{"compound": "hydroxylated (101) face of α-cristobalite SiO2 with 4.9 OH nm⁻² present as single silanols", "system": "band of the bend of OH bonded to Si (mixed with the Si-O stretch of OH bonded to Si; the higher in wavenumber of 2 such; one mode per cell) at the reacting site before the step O-HfCl3* + tBuOH → O-HfCl2(OtBu)* + HCl (earlier: HfCl4 binds at O-H and loses Cl as HCl), 1.6 nm² cell", "method": "r²SCAN+rVV10", "share of the named motion in the band [%]": 58}